Simulation summary

Q: What does DFT-LDA give for a sheet of PtSSe (+4.8% biaxial strain in its plane) (remark: doubtful)?
A: The electron affinity (EA) is 5.02 eV.

Q: What does GGA-PBEsol give for a sheet of CaCl2 (-3% uniaxial strain in its plane, at right angles to a shortest lattice vector)?
A: The electron affinity (EA) is 2.54 eV.

Task: estimate the GGA-PBEsol result for a sheet of SnBi2Te4 (on the lattice of GeBi2Te4).
Answer: electron affinity (EA) 4.10 eV

Task: estimate the optB88-vdW result for a sheet of TiSnS4.
Answer: electron affinity (EA) 6.44 eV

Q: What does GGA-PBE give for a 2D sheet of Si<sub>2</sub>AsP (biaxially strained in plane by +1%) (remark: doubtful)?
A: The electron affinity (EA) is 4.02 eV.

Q: What does GGA-PBE give for a 2D sheet of SnSe (stannous selenide)?
A: The electron affinity (EA) is 3.41 eV.

Q: What does r²SCAN give for a 2D sheet of Bi<sub>2</sub>Se<sub>2</sub>Te?
A: The electron affinity (EA) is 4.75 eV.

Task: estimate the PW91 result for a 2D sheet of NiO<sub>2</sub> (nickel(IV) oxide).
Answer: electron affinity (EA) 6.90 eV

Task: estimate the r²SCAN result for a 2D sheet of TeI (tellurium(I) iodide).
Answer: electron affinity (EA) 4.51 eV

Task: estimate the HSE06@PBE result for a 2D sheet of Sb<sub>2</sub>S<sub>3</sub> (diantimony trisulfide) (uniaxial strain of +2.4% parallel to the shortest primitive vector).
Answer: electron affinity (EA) 5.03 eV

Task: estimate the PBE+SOC result for a 2D sheet of SnSSe (remark: doubtful).
Answer: electron affinity (EA) 5.32 eV

Q: What does MS2 give for a 2D sheet of Mo<sub>3</sub>S<sub>4</sub>Se<sub>2</sub> (remark: doubtful)?
A: The electron affinity (EA) is 3.87 eV.

Task: estimate the GGA-PBEsol result for a 2D sheet of Sn<sub>2</sub>GeMgO<sub>4</sub> (uniaxial strain of +1.6% parallel to the shortest primitive vector, no Poisson relaxation) (remark: doubtful).
Answer: electron affinity (EA) 2.19 eV

Q: What does r²SCAN give for a 2D sheet of In<sub>6</sub>Te<sub>3</sub>Se<sub>2</sub>S?
A: The electron affinity (EA) is 4.21 eV.

Task: estimate the HSEsol result for a 2D sheet of BiGe<sub>2</sub>SbS<sub>5</sub> (biaxially strained in plane by +2.25%) (remark: doubtful).
Answer: electron affinity (EA) 5.26 eV

Task: estimate the GGA-PBE result for a sheet of WSeTe (remark: doubtful).
Answer: electron affinity (EA) 3.24 eV

Q: What does revPBE give for a sheet of WMoS4?
A: The electron affinity (EA) is 4.11 eV.

Q: What does DFT-LDA give for a 2D sheet of SiV<sub>2</sub>MoO<sub>10</sub> (uniaxially strained in-plane by +1.5%, normal to a shortest lattice vector)?
A: The electron affinity (EA) is 6.61 eV.

Task: estimate the r²SCAN result for a 2D sheet of Zr<sub>4</sub>S<sub>5</sub>Se<sub>3</sub> (biaxially strained in plane by +1.6%).
Answer: electron affinity (EA) 5.19 eV

Q: What does GGA-PBE give for a 2D sheet of BiSbS<sub>3</sub> (biaxially strained in plane by +3%) (remark: doubtful)?
A: The electron affinity (EA) is 5.66 eV.

Q: What does HSE give for a 2D sheet of CdSc<sub>2</sub>Se<sub>4</sub> (lattice fixed to that of MgSc<sub>2</sub>Se<sub>4</sub>)?
A: The electron affinity (EA) is 3.80 eV.

Task: estimate the DFT-LDA result for a 2D sheet of SnBiSbTe<sub>4</sub>.
Answer: electron affinity (EA) 4.68 eV

Q: What does GGA-PBEsol give for a 2D sheet of Sc<sub>2</sub>Se<sub>2</sub>Te (biaxially strained in plane by +1.2%)?
A: The electron affinity (EA) is 4.66 eV.

Task: estimate the HSE result for a 2D sheet of BiVBr<sub>6</sub> (uniaxial strain of +2% parallel to the shortest primitive vector).
Answer: electron affinity (EA) 5.12 eV